the gas-phase dissociative electron attachment e⁻ + SiHCl2I → SiHCl2⁻ + I
functional: B2GP-PLYP-D3(BJ)//ωB97X-D3(BJ)
remark: not checked against measurements
reaction threshold energy from thermochemistry at 0 K: 0.87 eV

asymmetric (1 0 1)/(1 1 $\bar{2}$) interface between MnP-type RhSi grains misoriented by 90°
functional: r2SCAN meta-GGA
radius of the largest empty sphere, measured to the nearest nucleus: 2.18 Å